Computed values

a-InGaZnO4 obtained at a quenching rate of 270 K ps⁻¹, O atom (bonded to 2 In, 1 Ga and 1 Zn; 3.88 Å from the defect) at an O vacancy holding one H (charge +1; as H on metal; the missing O was bonded to 2 In and 1 Zn; nearest metals Zn at 1.9 Å, In at 2.1 Å, In at 2.3 Å, Ga at 3.2 Å and Ga at 3.3 Å) | LAK on r²SCAN geometries (remark: such values missed their lab check; a learned potential made the glass) | ¹⁷O quadrupolar coupling constant C_Q: 1.82 MHz